Calculated properties

TiTaNb2 (Fm-3m) by WC → density of states within about 0.2 eV of the Fermi energy 1.867 states/eV per atom, mean Fermi speed 4.057 10⁵ m/s
NiCu2In (F-43m), with the lattice vectors of NiCu2Al by PBE → density of states within about 0.2 eV of the Fermi energy 0.379 states/eV per atom, mean Fermi speed 8.815 10⁵ m/s, largest on-site spin moment 0.000 μB
NiSi2 (Fm-3m), +4.5% shear strain between [001] and [110] by LDA → density of states within about 0.2 eV of the Fermi energy 0.301 states/eV per atom, mean Fermi speed 6.418 10⁵ m/s
AuAg2In (P3m1) by SCAN → density of states within about 0.2 eV of the Fermi energy 0.217 states/eV per atom, mean Fermi speed 11.38 10⁵ m/s
TaNi3 (I4/mmm), with the lattice vectors of TaGa3 by vdW-DF2 → density of states within about 0.2 eV of the Fermi energy 0.527 states/eV per atom, mean Fermi speed 3.618 10⁵ m/s, largest on-site spin moment 0.000 μB
YZn5 (P6/mmm) by r2SCAN → density of states within about 0.2 eV of the Fermi energy 0.294 states/eV per atom
Ta (Im-3m), at 8 GPa by WC → density of states within about 0.2 eV of the Fermi energy 1.262 states/eV per atom, mean Fermi speed 6.384 10⁵ m/s
body-centered cubic V by revPBE → density of states within about 0.2 eV of the Fermi energy 1.709 states/eV per atom, mean Fermi speed 4.088 10⁵ m/s
A15 Nb3In by r2SCAN+SOC → density of states within about 0.2 eV of the Fermi energy 1.473 states/eV per atom
C15 CaIr2 by r2SCAN → density of states within about 0.2 eV of the Fermi energy 0.890 states/eV per atom
Al (I41/amd) by LDA (VWN) → density of states within about 0.2 eV of the Fermi energy 0.496 states/eV per atom, mean Fermi speed 13.71 10⁵ m/s
ScAuGe (P63mc) by PBE (remark: doubtful) → density of states within about 0.2 eV of the Fermi energy 0.181 states/eV per atom
fcc Rh, 5 GPa by WC → density of states within about 0.2 eV of the Fermi energy 1.233 states/eV per atom, mean Fermi speed 6.348 10⁵ m/s
NbC (P63/mmc), with the lattice vectors of NbN by PBE → density of states within about 0.2 eV of the Fermi energy 0.549 states/eV per atom
ScMgGe (P63/mmc) by r2SCAN → density of states within about 0.2 eV of the Fermi energy 0.441 states/eV per atom
InSbNAs (P3m1) by LDA → density of states within about 0.2 eV of the Fermi energy 0.062 states/eV per atom
rock-salt ScP (Fm-3m), 4 GPa by PBEsol → density of states within about 0.2 eV of the Fermi energy 0.132 states/eV per atom, directionally averaged bare plasma frequency 3.437 eV, directionally averaged resistivity–mean free path product 32.10 10⁻¹⁶ Ω m²
TaVC2 (P3m1), with the lattice vectors of TaSiC2 by MS2 → density of states within about 0.2 eV of the Fermi energy 0.676 states/eV per atom, mean Fermi speed 3.578 10⁵ m/s
AgPt (P-3m1) by PBEsol (remark: doubtful) → density of states within about 0.2 eV of the Fermi energy 0.656 states/eV per atom, mean Fermi speed 5.528 10⁵ m/s
δ-WC by PBE → density of states within about 0.2 eV of the Fermi energy 0.144 states/eV per atom
WMo (P21/m) by r2SCAN → density of states within about 0.2 eV of the Fermi energy 0.461 states/eV per atom, mean Fermi speed 7.865 10⁵ m/s, directionally averaged bare plasma frequency 7.896 eV
PdMg (P4/mmm) by AM05 (remark: doubtful: it relaxed to a cell whose proportions differ from the given one's by over 8%) → density of states within about 0.2 eV of the Fermi energy 0.442 states/eV per atom, mean Fermi speed 7.996 10⁵ m/s
Li2CuSb (P63/mmc) by LDA → density of states within about 0.2 eV of the Fermi energy 0.084 states/eV per atom
B1 LaTe by r2SCAN → density of states within about 0.2 eV of the Fermi energy 0.681 states/eV per atom, mean Fermi speed 6.632 10⁵ m/s, directionally averaged bare plasma frequency 4.960 eV, directionally averaged resistivity–mean free path product 14.12 10⁻¹⁶ Ω m²
TaNbW2 (P4/mmm) by vdW-DF-cx → density of states within about 0.2 eV of the Fermi energy 0.639 states/eV per atom, mean Fermi speed 7.127 10⁵ m/s
hcp Mg (P63/mmc) by PBE → density of states within about 0.2 eV of the Fermi energy 0.427 states/eV per atom
YAuSn (P63mc) by PBEsol+SOC → density of states within about 0.2 eV of the Fermi energy 0.147 states/eV per atom
Hf2Ge (I4/mcm) by r2SCAN → density of states within about 0.2 eV of the Fermi energy 0.325 states/eV per atom, directionally averaged bare plasma frequency 3.769 eV, basal-plane Drude plasma energy ħω_p 2.867 eV, Drude plasma energy ħω_p along the c axis 5.115 eV, directionally averaged resistivity–mean free path product 19.27 10⁻¹⁶ Ω m², in-plane ρλ product 30.07 10⁻¹⁶ Ω m²
D022 TiAl3 by r2SCAN → density of states within about 0.2 eV of the Fermi energy 0.404 states/eV per atom, mean Fermi speed 4.999 10⁵ m/s, Hill shear modulus 96.87 GPa, Hill-averaged Young's modulus 227.1 GPa, C11 209.4 GPa, C12 92.35 GPa; vs lab value: shear modulus 93 GPa (tI8, polycrystal, average of single-crystal constants), Young's modulus 215.7 GPa (tI8, polycrystal, average of single-crystal constants), C11 217.7 GPa (tetragonal, single crystal), C12 57.7 GPa (tetragonal, single crystal)
CsCl-type OsSi by PBEsol (remark: doubtful) → density of states within about 0.2 eV of the Fermi energy 0.147 states/eV per atom
NiCu2Ag (P4/mmm), with the lattice vectors of NiCu2Zn by LDA → density of states within about 0.2 eV of the Fermi energy 0.459 states/eV per atom, largest on-site spin moment 0.000 μB
Be (P63/mmc), under uniaxial strain of +2.4% in the [0001] direction by r2SCAN → density of states within about 0.2 eV of the Fermi energy 0.053 states/eV per atom, directionally averaged bare plasma frequency 5.483 eV, basal-plane Drude plasma energy ħω_p 5.892 eV, Drude plasma energy ħω_p along the c axis 4.555 eV, directionally averaged resistivity–mean free path product 21.87 10⁻¹⁶ Ω m², in-plane ρλ product 19.41 10⁻¹⁶ Ω m²